Simulation summary

We ran r2SCAN meta-GGA on IrRh2Al4 [Cmmm, #65] and found that its electron-phonon coupling constant λ is 0.380 and its electrons' mean free path at 300 K is 13.92 nm.
When K3HCl2 [P-3m1, #164] (-1.5% axial strain in the [11-20] direction) is calculated with DFT (PBEsol), the static permittivity is 6.
When Ga2AlP2As [P-3m1, #164] is calculated with GFN1-xTB (tight binding), the bulk modulus is 79 GPa.
When vanadium(II) oxide [P4/nmm, #129] is calculated with HSE06 hybrid DFT (remark: without LO-TO splitting), the top optical phonon is 522 cm-1.
We ran SevenNet-0 (machine-learned potential) on Ga2Al3As5 [Cm] (-2.4% uniaxial strain along [100], other dimensions held) and found that its lowest optical phonon at the zone centre (negative if imaginary) is 73.65 cm⁻¹.
When ZrAuGa [F-43m, #216] is calculated with DFT (PBEsol), the Poisson's ratio (Hill average) is 0.323, the longitudinal speed of sound in a polycrystal is 4.510 km/s, the transverse speed of sound in a polycrystal is 2.305 km/s and the elastic Debye temperature is 282.7 K.
When Y3Sc2Al2N7 [R-3m, #166] is calculated with DFT (PBEsol), the energy of formation is -1.6 eV/atom.
We ran r2SCAN meta-GGA on MgSnF6 [Fm-3m] (at 8 GPa) (remark: without LO-TO splitting) and found that its top optical phonon is 738 cm-1.
When In3GaP3Sb [Pmm2, #25] is calculated with r2SCAN meta-GGA, the energy of formation is -0.3 eV/atom.
When Hf2AsP [R3m, #160] is calculated with DFT (PBEsol), the lowest optical phonon at the zone centre (negative if imaginary) is 125.2 cm⁻¹.
When Ti5Pt3 [P4/mmm] is calculated with DFT (PBEsol), the density of states within about 0.2 eV of the Fermi level is 1.021 states/eV per atom, the shear modulus (Hill average) is 48.71 GPa, the Young's modulus (Hill average) is 134.1 GPa, the elastic constant C11 is 213.1 GPa, the elastic constant C12 is 185.7 GPa and the elastic constant C13 is 148.5 GPa.
When CaHfGeO5 [C2/c, #15] ((001)-plane biaxial strain: +3%) is calculated with HSE06+BSE, the refractive index at 589 nm with excitons is 1.977.
When NbRuSi [P-6m2, #187] ((10-10) biaxial strain, ε∥ = +3%, ε⊥ = 0) is calculated with MS1, the density of states within about 0.2 eV of the Fermi level is 0.531 states/eV per atom, the mean Fermi velocity is 5.289 10⁵ m/s, the energy relative to the unstrained cell is 39.32 meV/atom and the mean in-plane stress, positive in tension is 13.62 GPa.
We ran r2SCAN meta-GGA on MgSnBr6 [R-3, #148] ((0001)-plane biaxial strain: -1.5%) and found that its static permittivity is 11.
We ran r2SCAN meta-GGA on NaH3N3C3O3Cl [R3m] (-2.25% biaxial strain in the (0001) plane) and found that its strain normal to the (0001) plane is 2.502 %.
We ran TPSSh on Tl2MgGeS4 [I-42m, #121] and found that its calculated band gap is 1.4 eV.